1. Li3AlGa2O6 (Cm): MS-PBEl calculated widest band gap in the vicinity of the Fermi level 1.591 eV, calculated energy of the lowest unoccupied state relative to the highest occupied state 1.591 eV